{"compound": "MgZrRuRh", "space_group": "F-43m", "method": "r²SCAN", "DOS near EF (about ±0.4 eV) [states/eV per atom]": 0.532}
{"compound": "Y₃Zr₂N₄", "space_group": "P3̄m1, trigonal", "method": "mTASK", "DOS near EF (about ±0.4 eV) [states/eV per atom]": 0.328}
{"compound": "MoSi2-type Au₂Al", "space_group": "I4/mmm, tetragonal", "system": "As_Al defect, 1 of 9 replaced", "method": "vdW-DF3-opt1", "DOS near EF (about ±0.4 eV) [states/eV per atom]": 0.261}
{"compound": "HfGa2-type TiAl₂", "system": "neutral V_Ti defect, 24-atom host supercell", "method": "WC", "DOS near EF (about ±0.4 eV) [states/eV per atom]": 0.468}
{"compound": "Pd₂Si", "space_group": "P31m, trigonal", "system": "Sb_Pd defect (4-fold site), 1 of 18 replaced", "method": "r²SCAN", "DOS near EF (about ±0.4 eV) [states/eV per atom]": 0.269}
{"compound": "Ti2TaSn", "space_group": "P4/mmm", "system": "neutral Ta-on-Ti antisite, 32-atom cell", "method": "LDA", "DOS near EF (about ±0.4 eV) [states/eV per atom]": 0.833}
{"compound": "CuO", "space_group": "P4₂/mmc, tetragonal", "system": "Sn_Cu defect, 1 of 16 replaced", "method": "r²SCAN+rVV10", "DOS near EF (about ±0.4 eV) [states/eV per atom]": 0.567}
{"compound": "Sc₂ZrIr₉", "space_group": "P4/mmm, tetragonal", "system": "neutral Ir_Sc defect, 24-atom host supercell", "method": "PBEsol", "DOS near EF (about ±0.4 eV) [states/eV per atom]": 0.762}
{"compound": "CoWP2", "space_group": "P63/mmc", "system": "Ni substituting for Co, 1 in 8", "method": "PBEsol", "DOS near EF (about ±0.4 eV) [states/eV per atom]": 0.385}
{"compound": "Hf₃NbAg₄Ge₈", "space_group": "I4mm, tetragonal", "method": "PBEsol", "DOS near EF (about ±0.4 eV) [states/eV per atom]": 0.310, "HfAgGe₂–NbAgGe₂ mixing energy (P4/nmm endmembers as reference) [meV per atom]": -2.535}
{"compound": "Mg₃Co₄Si₄", "space_group": "I4̄3m, cubic", "system": "Cd_Mg defect, 1 of 12 replaced", "method": "MS-B86bl", "DOS near EF (about ±0.4 eV) [states/eV per atom]": 0.417}
{"compound": "Hf₂CrSi₂", "space_group": "P4/mbm, tetragonal", "method": "SG4", "DOS near EF (about ±0.4 eV) [states/eV per atom]": 0.543}